First-principles data

[DFT (r2SCAN)] N_O point defect close to the interface of amorphous Al2O3 on amorphous InGaZn4O7, z = 0.0 Å into a-Al2O3 (z = 0 at interface 1), bonding neighbors: 2 Al, 2 Zn (remark: one site in one model; shallow levels aren't counted; includes a wider rearrangement of the stack): stable charge with the Fermi level at the VBM of amorphous InGaZn4O7 = 2 e, stable charge with the Fermi level at the CBM of amorphous InGaZn4O7 = -1 e
[HISS] Zn on Hf's site near the interface of amorphous HfO2 on amorphous InGaZn4O7, 5.9 Å into the amorphous HfO2 from interface 1, at a site bonded to 6 O (remark: one site in one model; shallow levels aren't counted; includes a wider rearrangement of the stack): stable charge with the Fermi level at the VBM of amorphous InGaZn4O7 = 0.00 e, stable charge with the Fermi level at the CBM of amorphous InGaZn4O7 = -2 e